DFT results

Formula & System & Functional & Remark & Nuclear quadrupole coupling constant C_Q of ¹⁷O [MHz] \\
\hline
amorphous InGaZnO$_{4}$ (a-InGaZnO$_{4}$) & O atom (bonded to 3 Ga; 3.67 Å from the defect) at an O vacancy holding one H (charge +1; as H on metal; the missing O was bonded to 1 In and 2 Ga; nearest metals Ga at 1.9 Å, Ga at 2.1 Å, In at 2.3 Å, Zn at 2.8 Å and Zn at 3.1 Å) & HSE06 on r2SCAN geometries & such values missed their lab check; a learned potential made the glass; includes a lasting rearrangement of the glass & 5.34 \\